Calculated properties

compound  case  functional  remark  result
m-HfO2(-111) surface with mixed hydroxylation, 2.3 bridging and 2.3 terminal OH per nm²  reaction O-Zr(NMe2)3* + H2O → O-Zr(NMe2)2(OH)* + HNMe2 (co-reactant's ligand exchange; following O-H* + Zr(NMe2)4 → O-Zr(NMe2)3* + HNMe2; the grafted Zr is bonded to two O of the surface), 1.31 nm² cell  ωB97M-V//r²SCAN+rVV10  not checked against measurements  adsorption energy before reaction (negative if bound) -1.34 eV; reaction energy (from the separated reactants to the separated products) -0.71 eV; reaction energy (from the separated reactants to the adsorbed products, before desorption) -1.24 eV; desorption energy of the gaseous product 0.53 eV
amorphous SiO2 with 1.4 free OH per nm²  ligand transfer O* + WOF4 → O-WOF3* + F*, which hands F to a top Si atom (originally bonded to 4 O), 1.45 nm² cell  r²SCAN+rVV10  not checked against measurements; one patch of a glass that a learned potential made; the site is in a strained three-membered ring; the surface is metastable, as it has a lower form  adsorption energy before reaction (negative if bound) -1.11 eV; reaction energy (from the separated reactants to the product) -2.11 eV; reaction energy (from the separated reactants to the product, at the best site found) -2.25 eV
Ge(111), with one H on each top Ge atom  reaction Ge-H* + AlMe3 → Ge-AlMe2* + CH4 (ligand exchange on a hydrogen-ended surface), 1.25 nm² cell  ωB97M-V//r²SCAN+rVV10 with a CCSD(T) cluster correction  not checked against measurements  adsorption energy before reaction (negative if bound) -0.46 eV; reaction energy (from the separated reactants to the separated products) -0.95 eV; reaction energy (from the separated reactants to the adsorbed products, before desorption) -1.14 eV; desorption energy of the gaseous product 0.18 eV
Si(100)-(2×1), with one H on each dimer atom  etch step (*Si)2(*SiH)Si• + CH3F(g) → (*Si)2(*SiH)SiF + CH3(g) (the dangling bond taking F from CH3F), 1.18 nm² cell  RPBE//r²SCAN+rVV10  not checked against measurements  adsorption energy before reaction (negative if bound) 0.17 eV; reaction energy (from the separated reactants to the separated products) -0.77 eV; reaction energy (from the separated reactants to the adsorbed products, before desorption) -0.65 eV; desorption energy of the gaseous product -0.12 eV
(0001) face of β-Si3N4 bearing 6.0 NH2 and 6.0 NH per 100 Å²  reaction N-Ti(NH2)2(NMe2)* + NH3 → N-Ti(NH2)3* + HNMe2 (co-reactant's ligand exchange; following N-H* + Ti(NMe2)4 → N-Ti(NMe2)3* + HNMe2 and then N-Ti(NMe2)3* + NH3 → N-Ti(NH2)(NMe2)2* + HNMe2 and then N-Ti(NH2)(NMe2)2* + NH3 → N-Ti(NH2)2(NMe2)* + HNMe2; the grafted Ti is bonded to one NH of the surface), 1.50 nm² cell  rev-vdW-DF2//r²SCAN+rVV10  not checked against measurements  adsorption energy before reaction (negative if bound) -0.44 eV; reaction energy (from the separated reactants to the separated products) 0.28 eV; reaction energy (from the separated reactants to the adsorbed products, before desorption) 0.22 eV; desorption energy of the gaseous product 0.06 eV
otherwise clean GaAs(001)-β2(2×4)  reaction AsH2C(CH3)3(g) + Cl* → AsHC(CH3)3* + HCl(g) (exchange with a surface group; the molecule's H atom bonds to the surface group's Cl atom, and the rest of the molecule stays on the surface) at a surface Ga atom at the trench's edge, a neighbouring As bears H, 2.55 nm² cell  r²SCAN+rVV10  not checked against measurements  adsorption energy before reaction (negative if bound) -1.17 eV; reaction energy (from the separated reactants to the separated products) 0.30 eV; reaction energy (from the separated reactants to the adsorbed products, before desorption) -0.27 eV; desorption energy of the gaseous product 0.58 eV
HfF4 in the amorphous phase  ligand transfer F* + SiCl(CH3)3 → Cl* + SiF(CH3)3, which hands Cl to a top Hf atom (originally bonded to 6 F), 1.39 nm² cell  rev-vdW-DF2//r²SCAN+rVV10  not checked against measurements; one site of one small amorphous model  adsorption energy before reaction (negative if bound) -0.70 eV; reaction energy (from the separated reactants to the separated products) -0.14 eV; reaction energy (from the separated reactants to the adsorbed products, before desorption) -0.90 eV; desorption energy of the gaseous product 0.76 eV
clean In2O3(111) surface of the bixbyite phase  ligand transfer O* + SOF2 → O-SOF* + F*, which hands F to a top In atom (originally bonded to 5 O), 1.78 nm² cell  RPBE//r²SCAN+rVV10  not checked against measurements; a ligand has nearly transferred in the adsorbed state  adsorption energy before reaction (negative if bound) 0.24 eV
ZnF2 (110) with one ZnF2 unit added  ligand transfer F* + BCl3 → Cl* + BFCl2, which hands Cl to the added Zn atom (originally bonded to 5 F), 1.65 nm² cell  RPBE//r²SCAN+rVV10  not checked against measurements  adsorption energy before reaction (negative if bound) -0.41 eV; reaction energy (from the separated reactants to the adsorbed products, before desorption) -0.87 eV; reaction energy (from the separated reactants to the separated products, in the surface's lowest form found) -0.87 eV
otherwise H-covered InN(0001)  reaction H2(g) + Cl* → H* + HCl(g) (exchange with a surface group; the molecule's H atom bonds to the surface group's Cl atom, and the rest of the molecule stays on the surface) at a surface In atom, H on three top atoms in four, a neighbouring In bears H, 1.30 nm² cell  ωB97M-V//r²SCAN+rVV10  not checked against measurements  adsorption energy before reaction (negative if bound) -0.23 eV; reaction energy (from the separated reactants to the separated products) 1.33 eV
clean AlN(11-20)  reaction PH3(g) → PH2* + H* (dissociative adsorption; PH2 goes to the Al atom and H to the N atom) at two bonded surface atoms (bare Al and bare N), 1.07 nm² cell  rev-vdW-DF2//r²SCAN+rVV10  not checked against measurements  adsorption energy before reaction (negative if bound) -0.97 eV; reaction energy (from the separated reactants to the product) -1.24 eV
4H-SiC(0001), with one H on each top Si atom  etch step (*C)3Si• + NF3(g) → (*C)3SiF + NF2(g) (the dangling bond taking F from NF3), 0.98 nm² cell  RPBE//r²SCAN+rVV10  not checked against measurements; on the hexagonally stacked one of this polytype's two terraces  adsorption energy before reaction (negative if bound) 0.05 eV; reaction energy (from the separated reactants to the separated products) -3.66 eV; reaction energy (from the separated reactants to the adsorbed products, before desorption) -3.60 eV; desorption energy of the gaseous product -0.06 eV
CoCl2 (10-14) with one CoCl2 unit added  ligand transfer Cl* + Hhfac → hfac* + HCl, which hands hfac to the added Co atom (originally bonded to 4 Cl), 1.49 nm² cell  r²SCAN+rVV10  not checked against measurements  adsorption energy before reaction (negative if bound) -1.19 eV; reaction energy (from the separated reactants to the separated products) -0.72 eV; reaction energy (from the separated reactants to the adsorbed products, before desorption) -1.00 eV; desorption energy of the gaseous product 0.28 eV
clean (110) surface of InP  reaction SiH4(g) → SiH3* + H* (dissociative adsorption; SiH3 goes to the P atom and H to the In atom) at two top atoms that face each other across a trough (bare In and bare P), 1.47 nm² cell  r²SCAN+rVV10  not checked against measurements  adsorption energy before reaction (negative if bound) -0.36 eV; reaction energy (from the separated reactants to the product) -0.34 eV
hydroxylated anatase TiO2(001), with 4.7 terminal OH per nm²  reaction O-H* + AlMe2(OiPr) → O-AlMe(OiPr)* + CH4 (first ligand exchange), 1.28 nm² cell  ωB97M-V//r²SCAN+rVV10  not checked against measurements  adsorption energy before reaction (negative if bound) -2.32 eV; reaction energy (from the separated reactants to the separated products) -3.03 eV; reaction energy (from the separated reactants to the separated products, at the best site found) -3.41 eV; reaction energy (from the separated reactants to the adsorbed products, before desorption) -3.21 eV; desorption energy of the gaseous product 0.18 eV
pristine Pd(111) surface  reaction N2H4 → NH2* + NH2* (dissociative adsorption), 1.05 nm² cell  rev-vdW-DF2//r²SCAN+rVV10  not checked against measurements; its electronic state is in doubt  adsorption energy before reaction (negative if bound) -1.24 eV; reaction energy (from the separated reactants to the product) -1.97 eV
slab of Si0.5Ge0.5(100) with OH and H bonded to the Si and Ge atoms of each dimer, respectively, on alternating sides of the row  etch step (*Ge)2(*GeH)Si(OH) + HCl(g) → (*Ge)2SiCl(OH) + *GeH2 (HCl breaking the Si-Ge dimer bond), at the Si that starts bonded to O at 1.66, Ge at 2.39, Ge at 2.39 and Ge at 2.46 Å, whose 2.46 Å bond breaks, 1.22 nm² cell  r²SCAN+rVV10  not checked against measurements; one random arrangement of the alloy  adsorption energy before reaction (negative if bound) -0.47 eV; reaction energy (from the separated reactants to the product) -1.03 eV
α-Al2O3(0001) hydroxylated to 15.3 bridging OH/nm²  reaction O-H* + Al(acac)3 → O-Al(acac)2* + Hacac (first ligand exchange), 1.37 nm² cell  HSE06-D3(BJ)//r²SCAN+rVV10  not checked against measurements; a bond of the adsorbed molecule has already changed; includes a rearrangement of the surface  adsorption energy before reaction (negative if bound) -1.61 eV
clean mixed-dimer GaP(001)-(2×4) surface  reaction Ga(C2H5)3(g) → Ga(C2H5)2* + C2H5* (dissociative adsorption; Ga(C2H5)2 goes to the P atom and C2H5 to the Ga atom) at the two atoms of one dimer (bare Ga and bare P), 2.36 nm² cell  ωB97M-V//r²SCAN+rVV10  not checked against measurements  adsorption energy before reaction (negative if bound) -1.14 eV; reaction energy (from the separated reactants to the product) -1.60 eV
bare monoclinic ZrO2(001)  etch step CHF3(g) → CF2 (near the surface, with no covalent bond to it) + F (on 2 Zr) + H (on 1 O) (CHF3 breaking its C-F bond), 1.07 nm² cell  RPBE//r²SCAN+rVV10  not checked against measurements; the surface is metastable, as it has a lower form  adsorption energy before reaction (negative if bound) 0.14 eV; reaction energy (from the separated reactants to the product) 0.41 eV
diamond (110) (H-terminated apart from the reacting site)  reaction C2H4(g) → C2H4* (addition to dangling bonds; one C atom bonds to the bare site) at a bare C atom, a neighbouring C bears H, 1.07 nm² cell  ωB97M-V//r²SCAN+rVV10  not checked against measurements  adsorption energy before reaction (negative if bound) -0.25 eV; reaction energy (from the separated reactants to the product) -0.11 eV
β-Ga2O3(010), hydroxylated, terminal OH 5.8 nm⁻², bridging OH 5.8 nm⁻²  reaction O-GaEt2* + O3 → O-GaEt(CH2CH2-OOOH)* (oxidant's insertion; following O-H* + GaEt3 → O-GaEt2* + C2H6; the grafted Ga is bonded to one O and one OH of the surface), 1.37 nm² cell  RPBE//r²SCAN+rVV10  not checked against measurements; an electron probably moves on adsorption; its electronic state is in doubt; the surface has already gained unpaired spins  adsorption energy before reaction (negative if bound) -0.35 eV
TiN(111) surface with every next-layer N site taken by O and H bound to one O in three  reaction O-H* + InMe3 → O-InMe2* + CH4 (first ligand exchange), 0.93 nm² cell  rev-vdW-DF2//r²SCAN+rVV10  not checked against measurements  adsorption energy before reaction (negative if bound) -1.03 eV; reaction energy (from the separated reactants to the separated products) -1.84 eV; reaction energy (from the separated reactants to the adsorbed products, before desorption) -2.03 eV; desorption energy of the gaseous product 0.19 eV
H-passivated Ge(001)-(2×1)  reaction GaCH3(g) + H* → GaH(CH3)* (insertion in a surface bond) at a surface Sn atom next to Ge, 2.56 nm² cell  r²SCAN+rVV10  not checked against measurements  adsorption energy before reaction (negative if bound) -0.51 eV; reaction energy (from the separated reactants to the product) -1.67 eV
pristine Al(111) surface  reaction BH3 → BH2* + H* (dissociative adsorption), 1.10 nm² cell  r²SCAN+rVV10  not checked against measurements  adsorption energy before reaction (negative if bound) -1.60 eV; reaction energy (from the separated reactants to the product) -0.74 eV
pristine Pt(111) surface  reaction N2H4 → NH2* + NH2* (dissociative adsorption), 1.07 nm² cell  RPBE//r²SCAN+rVV10  not checked against measurements; its electronic state is in doubt  adsorption energy before reaction (negative if bound) -0.74 eV; reaction energy (from the separated reactants to the product, at the best site found) -0.69 eV
(110) face of GaSb with no preadsorbed species  etch step *GaCl + HCl(g) → *GaCl-Cl + H (on 1 Sb) (HCl splitting its H-Cl bond; once the site has reacted with 1 HCl), 1.58 nm² cell  RPBE//r²SCAN+rVV10  not checked against measurements  adsorption energy before reaction (negative if bound) -0.10 eV
fluorinated bixbyite Y2O3(111), with 3.1 F per nm²  ligand transfer F* + Si(CH3)4 → CH3* + SiF(CH3)3, which hands CH3 to a top Y atom (originally bonded to 3 O and 3 F), 1.94 nm² cell  RPBE//r²SCAN+rVV10  not checked against measurements; the reagent may bind far more strongly at the surface's O  adsorption energy before reaction (negative if bound) 0.24 eV
otherwise clean InAs(001)-β2(2×4)  reaction AsH3(g) + Cl* → AsH2* + HCl(g) (exchange with a surface group; the molecule's H atom bonds to the surface group's Cl atom, and the rest of the molecule stays on the surface) at a surface In atom at the trench's edge, a neighbouring As bears H, 2.96 nm² cell  r²SCAN+rVV10  not checked against measurements  adsorption energy before reaction (negative if bound) -0.66 eV; reaction energy (from the separated reactants to the separated products) 0.44 eV; reaction energy (from the separated reactants to the adsorbed products, before desorption) -0.04 eV; desorption energy of the gaseous product 0.48 eV